Computed values

Crystal & Symmetry & Method & Result & experiment \\
\hline
CaMnAlF$_{7}$ & P2/m & r²SCAN+U & density 2.96 g cm⁻³; energy relative to the most stable decomposition products 42 meV/atom & - \\
Lu$_{2}$Hg$_{9}$Ge$_{4}$F$_{24}$ & P$\bar{1}$ & r²SCAN+D4 & density 7.78 g cm⁻³; energy relative to the most stable decomposition products 30 meV/atom; density of states at the Fermi level 0.05 per eV per atom & - \\
Ba$_{2}$Al$_{6}$SnTe$_{12}$ & C2 & DFT-r2SCAN & density 4.68 g cm⁻³; energy relative to the most stable decomposition products 17 meV/atom; atomisation energy per atom 3.54 eV atom⁻¹ & - \\
MgSiTe5 & I-4 & r²SCAN+rVV10 & density 5.12 g cm⁻³; energy relative to the most stable decomposition products 46 meV/atom; atomisation energy per atom 3.03 eV atom⁻¹ & - \\
Rh$_{3}$Ga$_{7}$ & Im$\bar{3}$m & DFT-r2SCAN & density 8.00 g cm⁻³; energy relative to the most stable decomposition products 90 meV/atom; atomisation energy per atom 4.06 eV atom⁻¹; density of states at the Fermi level 0.43 per eV per atom & - \\
chalcopyrite silver indium selenide & - & r²SCAN+rVV10 & density 5.73 g cm⁻³; energy relative to the most stable decomposition products -18 meV/atom; atomisation energy per atom 3.30 eV atom⁻¹ & density 5.81 g/cm³ (chalcopyrite, X-ray), cohesive energy 3.122 eV per atom (mass spectrometry) \\
Na3SnBi2 & Fmm2 & r²SCAN+rVV10 & density 6.11 g cm⁻³; energy relative to the most stable decomposition products 32 meV/atom; atomisation energy per atom 2.32 eV atom⁻¹; density of states at the Fermi level 0.29 per eV per atom & - \\
antimony oxychloride (SbOCl) & R$\bar{3}$ & r²SCAN+rVV10 & density 4.01 g cm⁻³; energy relative to the most stable decomposition products 37 meV/atom; atomisation energy per atom 3.62 eV atom⁻¹ & SbOCl (P21/c): density 4.36 g/cm³ (single crystal, X-ray density from cell, X-ray diffraction) \\